Computed values

Sn3Be8MnSi4P16 (space group No. 82); r2SCAN meta-GGA; formation energy per atom: -0.33 eV per atom
Dy2Se3 (space group No. 70); r2SCAN meta-GGA; formation energy per atom: -2.20 eV per atom [experimental value: Dy2Se3 (phase not stated): formation enthalpy -964 kJ/mol (direct synthesis calorimetry)]
Cd3Mg2TeS4 (space group No. 119); r²SCAN+rVV10; formation energy per atom: -1.05 eV per atom
Be2ZnS3 (space group No. 9); r2SCAN meta-GGA; formation energy per atom: -1.12 eV per atom
AlY3 (space group No. 221); r2SCAN meta-GGA; formation energy per atom: -0.19 eV per atom
ScO2 (space group No. 12); r²SCANh; formation energy per atom: -3.17 eV per atom
ordered InSb0.5As0.5 (space group No. 115); r2SCAN meta-GGA; formation energy per atom: -0.30 eV per atom
AlBi3O6 (space group No. 36); HSE06 hybrid DFT; formation energy per atom: -1.54 eV per atom
VWSe4 (space group P-6m2); r²SCAN+rVV10; formation energy per atom: -0.73 eV per atom
VNb8Ca7F48 (space group No. 2); r2SCAN meta-GGA; formation energy per atom: -3.57 eV per atom
WHfLi2O6 (space group No. 146); HSE06 hybrid DFT; formation energy per atom: -2.63 eV per atom
Sn3TiO8 (space group No. 71); HSE06 hybrid DFT; formation energy per atom: -2.03 eV per atom